Calculated properties

According to DFT (PBEsol), perovskite SrZrO₃ with 1 Zr replaced by Si in a supercell of 8 formula units (fully optimized at 0 GPa, space group R3̄, pseudocubic axes chosen so that a ≤ b ≤ c) (remark: the same calculation in PBEsol on the r2SCAN+rVV10 structure missed its lab check) has an a-axis high-frequency permittivity ε∞ of 4.63, an electronic dielectric constant ε∞ along b of 4.63 and an optical permittivity ε∞ along c of 4.63.